{"compound": "Mn2AsBr", "space_group": "P3m1", "system": "at 4 GPa", "method": "rVV10", "V/N [Å³/atom]": 20}
{"compound": "CoPtPdNi", "space_group": "Cmmm", "system": "+0.5% uniaxial strain along [001]", "method": "PBE", "V/N [Å³/atom]": 13}